Simulation summary

wurtzite ZnO (P63mc), Mn on Zn's site / r2SCAN with HSE06 band edges (remark: such peaks were too low in GaN; this method missed its lab check on levels) / E_em (radiative h⁺ capture, initial charge 0): 0.80 eV
cubic Sc2O3, B at the Sc position, Wyckoff position 24d, coordinated by 6 O at an average distance of 2.12 Å / r2SCAN with HSE06 band edges + a polaron self-interaction correction (remark: such peaks were too low in GaN) / peak photon energy emitted if electron capture by the +1 charge state is radiative: 3.37 eV
ZnInGaO4 (R3m, No. 160), Co at the Zn position / r2SCAN with HSE06 band edges (remark: such peaks were too low in GaN; this method missed its lab check on levels) / E_em (radiative h⁺ capture, initial charge 0): 1.22 eV
B4C (Cm, No. 8), interstitial Al atom / r2SCAN with HSE06 band edges (remark: a lower state may be missing; a charge may not be stable; such peaks were too low in GaN) / peak photon energy emitted if electron capture by the +2 charge state is radiative: 0.99 eV
rutile GeO2, S at the O position / r2SCAN with HSE06 band edges (remark: such peaks were too low in GaN) / peak photon energy emitted if electron capture by the +1 charge state is radiative: 1.37 eV
beta-Si3N4 (P63/m), interstitial Au / r2SCAN with HSE06 band edges (remark: a lower state may be missing; a charge may not be stable; such peaks were too low in GaN) / E_em (radiative h⁺ capture, initial charge 0): 2.27 eV
fluorite CaF2, Al at the Ca position / r2SCAN with HSE06 band edges (remark: such peaks were too low in GaN; this method missed its lab check on levels) / E_em (radiative h⁺ capture, initial charge -1): 4.82 eV
beta-Ga2O3, W at the Ga position, 4i site, CN = 6 (O), mean d = 2.00 Å / r2SCAN with HSE06 band edges (remark: an unsure finite-size correction; such peaks were too low in GaN) / peak photon energy emitted if electron capture by the +3 charge state is radiative: 1.36 eV